DFT results

With PBEsol, we obtain for FeCoTe2 (space group Imm2) an average DOS within approximately ±0.2 eV of the Fermi level of 0.898 states/eV per atom, a degree of spin polarisation around E_F of -8.43 % and a maximum atom-resolved spin moment of 1.627 Bohr magnetons.
Calculations on ScBiRu2O6 (space group R3) with r2SCAN+rVV10 yield an average DOS within approximately ±0.2 eV of the Fermi level of 0.423 states/eV per atom, a degree of spin polarisation around E_F of -93.78 % and a maximum atom-resolved spin moment of 0.619 Bohr magnetons.
Calculations on Ni2GeSi (space group Pmc2_1) ((001) in-plane biaxial strain of +2.4%) with PBE yield an average DOS within approximately ±0.2 eV of the Fermi level of 0.317 states/eV per atom.
With SCAN, we obtain for Pt4Pd (space group R-3m) an average DOS within approximately ±0.2 eV of the Fermi level of 1.723 states/eV per atom.
Calculations on HfAs (space group Fm-3m) with PBE yield an average DOS within approximately ±0.2 eV of the Fermi level of 0.469 states/eV per atom, an average v_F of 8.123 10⁵ m/s, a shear modulus (VRH average) of 59.67 GPa, a Young's modulus (Voigt–Reuss–Hill average) of 154.7 GPa, an elastic constant C11 of 315.0 GPa and an elastic constant C12 of 32.64 GPa.
With LDA, we obtain for Pb2CdSeTe2 (space group I4mm) (remark: doubtful) an average DOS within approximately ±0.2 eV of the Fermi level of 0.089 states/eV per atom.
Calculations on delafossite PdCoO2 with optB88-vdW yield an average DOS within approximately ±0.2 eV of the Fermi level of 0.190 states/eV per atom and an average v_F of 4.527 10⁵ m/s.
In experiments on Mn0.50Zn0.50 (alloy, β1, CsCl type, Pm-3m), the ordered moment is 3.4 μB (for Mn, canted, total Mn moment, neutron diffraction). With WC, we obtain for MnZn (space group Pm-3m) an average DOS within approximately ±0.2 eV of the Fermi level of 0.504 states/eV per atom, an average v_F of 3.092 10⁵ m/s, a degree of spin polarisation around E_F of -56.55 % and a maximum atom-resolved spin moment of 2.768 Bohr magnetons.
With PBE, we obtain for α-calcium digermanide ((0001) in-plane biaxial strain of +1%) an average DOS within approximately ±0.2 eV of the Fermi level of 0.119 states/eV per atom, a strain energy of 1.610 meV per atom and an average in-plane stress (σ_xx + σ_yy)/2 (tensile > 0) of 1.044 GPa.
With PBE+D3(BJ), we obtain for MgGeO2I2 (space group Pmm2) an average DOS within approximately ±0.2 eV of the Fermi level of 0.369 states/eV per atom.
Calculations on CuZnO2 (space group P4mm) with rVV10 yield an average DOS within approximately ±0.2 eV of the Fermi level of 0.239 states/eV per atom and an average v_F of 5.122 10⁵ m/s.
With r2SCAN, we obtain for RbAu5 (space group P6/mmm) (constrained to the KAu5 lattice) an average DOS within approximately ±0.2 eV of the Fermi level of 0.201 states/eV per atom.
With PBE+D3(BJ), we obtain for Ca2P (space group R-3m) an average DOS within approximately ±0.2 eV of the Fermi level of 0.687 states/eV per atom and an average v_F of 2.760 10⁵ m/s.
Calculations on rock-salt tin monophosphide (space group Fm-3m) (uniaxial strain ∥ [001]: -4.5%) with vdW-DF2 yield an average DOS within approximately ±0.2 eV of the Fermi level of 0.407 states/eV per atom and a longitudinal stress in uniaxial tension (+) or compression (−) of -5.564 GPa.
With LDA, we obtain for Cu2NiSn (space group Pm) an average DOS within approximately ±0.2 eV of the Fermi level of 0.432 states/eV per atom.
With PBEsol, we obtain for Mo2Re2ZnAl (space group Cm) ((100) in-plane biaxial strain of +2.4%) an average DOS within approximately ±0.2 eV of the Fermi level of 0.599 states/eV per atom, a strain energy of 16.63 meV per atom and an average in-plane stress (σ_xx + σ_yy)/2 (tensile > 0) of 7.532 GPa.